CaCdCr4Te8 (space group F-43m) by r2SCAN -> calculated band gap 0.35 eV